Calculations on ZnEt2 adsorbed on TiN(111), with a full layer of NH in the places of the next N (molecular adsorption, coverage 0.68 nm⁻²) with r2SCAN+rVV10 (remark: an idealized termination) yield a shortest nonbonded Zn···H distance between adsorbate Zn and surface H of 2.67 angstrom.